PtPdTe2Se2 (Pm) by PET-OMAD-S (machine-learned potential) -> B0 71 GPa
Al1 Bi2 O6 Sc1 (R3, #146) by SevenNet-l3i5 (machine-learned potential) -> B0 139 GPa
Hf1 N2 O1 Si1 (Cc, #9) by PBEsol -> B0 139 GPa
Ge2 Nb1 O6 Sc1 (Amm2, #38) by PBE -> B0 79 GPa
Fe (Fm-3m) by PBEsol (remark: doubtful) -> B0 319 GPa; vs lab value: Fe (Im-3m): bulk modulus = 160 GPa (approximate)
La2Se3 (R-3m) by PBE+D3(BJ) -> B0 30 GPa
Br1 Mg2 P1 (R3m, #160) by PBE+D3(BJ) -> B0 32 GPa
ZnCNi3 (Pm-3m) by MACE-MPA-0 (machine-learned potential) -> B0 181 GPa